Calculated properties

* reaction SiF₂(a) → SiF(a) + F(a) on IrSi(011), Si termination, b < a < c axis convention: optB88-vdW//rev-vdW-DF2 (remark: the same calculation in rev-vdW-DF2 missed its lab check) activation barrier from the adsorbed reactant 0.43 eV, energy of the transition state relative to the gas-phase reactant -2.31 eV
* loss of one H atom from adsorbed HCOO to the Rh(111) surface, leaving CO₂* and H*, at a fluorine precoverage of 11.9 atoms per nm², 1.01 nm² cell: RPBE//rev-vdW-DF2 (remark: the barrier may be too high, as the path starts above the reactants' lowest state; the saddle is mainly another motion than the bond's breaking) activation barrier from the adsorbed reactant 0.78 eV, reverse activation barrier from the separately adsorbed products 1.69 eV
* the reaction MoO(NH3)Cl* → MoO(HCl)(NH2)* on Mo/N-terminated β-Mo2N(001): r²SCAN+rVV10//rev-vdW-DF2 (remark: the same calculation in rev-vdW-DF2 missed its lab check; only an estimate, as no saddle converged) activation barrier from the adsorbed reactant 2.85 eV
* CH₃CHCH₂N(CH₃)CH₃_ads → CH₃N(CH₃)CH₂CHCH₂_ads + H_ads on aluminum-terminated theta-phase CuAl₂(001): r²SCAN+rVV10//rev-vdW-DF2 (remark: the same calculation in rev-vdW-DF2 missed its lab check) activation barrier from the adsorbed reactant 1.62 eV